a polar o-phase (Pca21) ZrO2 (010) film with 6 layers of metal ions and vacuum on both sides (c as the polar axis, uptake of 1 HF per surface in a 27 Å² cell) was studied in r2SCAN+rVV10 (remark: not checked against measurements; sensitive to the arrangement of H; the k-mesh can miss a band edge), where its ionization energy averaged over both surfaces equals 8.16 eV, its electron affinity referenced to the mean vacuum level of the two surfaces equals 3.75 eV and its computed Eg (counting any surface states) equals 4.41 eV.